OH-terminated bixbyite Y2O3(111) with a bridging OH density of 3.1 nm⁻², surface Y atom (bonded to 6 O, and to Cl of the adsorbate; 1.4 Å below the adsorbate-free surface's top heavy atom) beside the adsorbed product of the step O-H* + TiCl4 → O-TiCl3* + HCl, coverage = 0.52/nm2 by PBEsol ΔSCF on r2SCAN+rVV10 geometries (remark: its lab check passed, but had no case like this; the product may have lower forms; less sure for a transition metal in a compound) -> Y 3d5/2 CLS relative to the substrate component 0.58 eV